ScPtZn (space group Cmcm); PET-OMat-S (machine-learned potential); volume 17.5 Å³ per atom